{"formula": "VFeMnGeN", "sg": "Fmmm", "xc": "r²SCAN", "mean density of states in a window of roughly ±0.4 eV centred on E_F [states/eV per atom]": 0.608, "degree of spin polarisation around E_F [%]": -32.55, "largest atomic spin magnetic moment [μB]": 3.074}
{"formula": "TiMoS4", "sg": "P-6m2", "case": "Hf at the Ti position, on 1 of 4 sublattice sites", "xc": "rev-vdW-DF2", "mean density of states in a window of roughly ±0.4 eV centred on E_F [states/eV per atom]": 0.265}
{"formula": "La6SbBi5", "sg": "C2/m", "xc": "HSE06", "mean density of states in a window of roughly ±0.4 eV centred on E_F [states/eV per atom]": 0.109}
{"formula": "SrAu2SiTe3Se", "sg": "P1", "xc": "r²SCAN", "electron effective mass [m0]": 0.47}
{"formula": "ScAsSe", "sg": "Pnma", "case": "(001)-oriented surface, 18.1 Å thick", "xc": "HSE06", "nearest-neighbor distance averaged over all atoms [angstrom]": 2.624, "height difference between the highest and lowest nuclei in the film [angstrom]": 17.27, "closest atom–atom distance [angstrom]": 2.494}
{"formula": "La2Ir3ZnGe4", "sg": "C222", "xc": "vdW-DF-C09", "mean density of states in a window of roughly ±0.4 eV centred on E_F [states/eV per atom]": 0.597}
{"formula": "MgCd4Se5", "sg": "I-4", "case": "(100)-oriented surface, 19.1 Å thick", "xc": "LDA", "electron affinity (EA) [eV]": 5.34}
{"formula": "NbMo3C2N2", "sg": "P-6m2", "case": "neutral Mo vacancy (next to 6 C), pure-element reservoirs, 32-atom supercell", "xc": "PET-OMAD-S (machine-learned potential)", "E_f [eV]": 5.25}
{"formula": "Sr3SSe2", "sg": "P-3m1", "case": "(11-20) surface, 10.8 Å film", "xc": "GGA-PBEsol", "γ_surf [J/m²]": 0.83}
{"formula": "Sr2Ag4Te3S", "sg": "Amm2", "xc": "GGA-PBEsol", "remark": "doubtful: it relaxed to a cell whose proportions differ from the given one's by over 8%", "heat of formation [eV per atom]": -0.68}
{"formula": "Ta2AgPd3Cu2", "sg": "I4/mmm", "xc": "GGA-PBEsol", "mean density of states in a window of roughly ±0.4 eV centred on E_F [states/eV per atom]": 0.533}
{"formula": "ZrAg2Si2", "sg": "Fmmm", "xc": "optPBE-vdW", "atomic volume [Å3/atom]": 17.5}
{"formula": "Ta2Co3", "sg": "Fdd2", "xc": "PET-OMat-S (machine-learned potential)", "atomic volume [Å3/atom]": 13.4}
{"formula": "Ta3W3C2N4", "sg": "P3m1", "case": "P at the N position (site 3 of 4), on 1 of 16 sublattice sites", "xc": "r2SCAN+rVV10", "substitutional energy [eV]": 2.92}
{"formula": "HgZn2S3", "sg": "P2_1", "case": "(110)-oriented surface, 3.8 Å thick", "xc": "PET-OMat-S (machine-learned potential)", "γ_surf [J/m²]": 0.19}
{"formula": "SrMg4Ag2", "sg": "P4_2/mnm", "case": "(001)-oriented surface, 6.8 Å thick", "xc": "PET-MAD-S 1.6 (machine-learned potential)", "γ_surf [J/m²]": 0.83}
{"formula": "MgLa3AlS7", "sg": "P6_3", "case": "Cl at the S position (site 3 of 3), on 1 of 14 sublattice sites", "xc": "HSE06", "theoretical largest E_g near the Fermi energy [eV]": 3.085, "theoretical energy gap between occupied and unoccupied states [eV]": 0.000}
{"formula": "Ag2Al", "sg": "C2/c", "case": "(100) surface, 7.1 Å film", "xc": "HSE06", "remark": "doubtful", "WF [eV]": 4.26}
{"formula": "MgZnIn4Si2N8", "sg": "Amm2", "xc": "LDA", "remark": "doubtful: it includes the strain energy of another functional's geometry", "heat of formation [eV per atom]": -0.86}
{"formula": "TaIr", "sg": "Pmma", "xc": "SG4", "mean density of states in a window of roughly ±0.4 eV centred on E_F [states/eV per atom]": 0.770}
{"formula": "Mg2HgZn2Te5", "sg": "Imm2", "case": "neutral Te vacancy (next to 2 Hg and 2 Zn), 30-atom cell", "xc": "r²SCAN", "theoretical largest E_g near the Fermi energy [eV]": 1.843, "theoretical energy gap between occupied and unoccupied states [eV]": 1.843}
{"formula": "HgZn3STe3", "sg": "Amm2", "case": "(010)-oriented surface, 8.5 Å thick", "xc": "r²SCAN", "γ_surf [J/m²]": 0.32}
{"formula": "SnSi4C", "sg": "Cm", "case": "neutral Sn vacancy (next to 4 Si), 36-atom cell, from the pure elements", "xc": "GGA-PBEsol", "E_f [eV]": 0.70}
{"formula": "Mg2In3GaO8", "sg": "R-3m", "case": "neutral Ga on the In site, 56-atom host supercell", "xc": "GGA-PBEsol", "theoretical largest E_g near the Fermi energy [eV]": 1.975, "theoretical energy gap between occupied and unoccupied states [eV]": 1.975}